rev-vdW-DF2 predicts that Al(CH3CH(CH2)CH3)F adsorbed on Al-terminated Al3Ta(110) has a d(Al_ads–Ta_surf), shortest of 2.69 angstrom, a shortest Al(adsorbate)–Al(surface) bond length of 2.78 angstrom, a d(F_ads–Al_surf), shortest of 1.90 angstrom, an aluminum–carbon bond length in the adsorbate of 1.98 angstrom, a r(C–C) within the adsorbate of 1.53 angstrom and an aluminum–fluorine bond length in the adsorbate of 1.86 angstrom.